Calculated properties

Crystal  Symmetry  System  Theory  Remark  Ionization energy [eV]
keutschite (AgCu2AsS4)  -  (001) surface plane  DFT-r2SCAN  -  5.23
monoclinic Sc3MoN4  P2/c  (10-1) surface plane  DFT-r2SCAN  -  2.81
Sc2SeS2  Fddd  (013) surface  DFT-r2SCAN  -  5.81
Sr6YGa(BO3)6  R-3  (3-2-12) surface  DFT-r2SCAN  -  5.28
cubic Lu2ZnSe4  Fd-3m  (100) surface plane  DFT-r2SCAN  -  5.69
Ag2HgGeSe2S2  C2  (100) surface  r2SCAN+rVV10  -  5.29
rhombohedral Sr3ErRhO6  R-3c  (11-20) surface plane  r2SCAN+rVV10  4f levels left out  2.86
tetragonal ordered Mg0.2Hg0.8S  I-4  (100) surface plane  r2SCAN+rVV10  -  5.93
monoclinic ordered Hg0.5Cd0.5O  C2/m  (11-1) surface plane  r2SCAN+rVV10  -  5.48
trigonal PrCrTeO6  P-31c  (10-12) surface plane  r2SCAN+U  4f levels left out  5.09
rhombohedral La2NiMnO6  R-3  (10-14) surface  DFT-r2SCAN  -  5.49
monoclinic AgZnInTe3  Cm  (010) surface plane  DFT-r2SCAN  -  5.31
orthorhombic BiCuTe2  Pnma  (001) surface plane  r2SCAN+rVV10  -  5.02
rhombohedral CaHfN2  R-3m  (10-14) surface plane  DFT-r2SCAN  -  3.41
Ba3MgRe2O9  P-3m1  (01-12) surface  DFT-r2SCAN  -  3.27
rhombohedral Y6IrO12  R-3  (0001) surface plane  DFT-r2SCAN  -  5.79
cubic BAs  F-43m  (110) surface plane  DFT-r2SCAN  -  5.28
hexagonal Ba2CrNbO6  P6_3/mmc  (11-20) surface plane  r2SCAN+U  -  5.07
Ag2Mo3Te3O16  C2  (100) surface  DFT-r2SCAN  -  6.78
orthorhombic Cd2GeO4  Pnma  (210) surface plane  DFT-r2SCAN  -  7.19
orthorhombic Li2MgCl4  Imma  (101) surface plane  DFT-r2SCAN  -  7.48
CsPbLaF6  Imm2  (110) surface  DFT-r2SCAN  -  7.29
tetragonal BeCdSn2As4  I-42m  (102) surface plane  r2SCAN+rVV10  -  5.21
tetragonal Na3RuH7  P4_2/mnm  (101) surface plane  DFT-r2SCAN  -  4.19